Simulation summary

formula	space group	functional	transverse speed of sound in a polycrystal [km/s]	elastic Debye temperature [K]
Mg2Ge2PSbAs2	C2	r2SCAN	2.627	296.8